Computed values

We ran RPBE on diffusion of Sc along the coincidence interface between Rh(111) and Ti-terminated TiN(111) (commensurate 16:13 interface supercell, rotated 13.9°, TiN strained -0.4%/-0.4%) (remark: the same calculation in r2SCAN missed its lab check; an idealized interface; metastable, as the host can rebuild around the defect) and found that its relative energy of the substitutional Sc–vacancy pair on Rh sites, referenced to the most stable Sc state there is 1.22 eV.